Simulation summary

Cu₃TaSeS₃ (R3m) by PBE -> E_form -0.60 eV/atom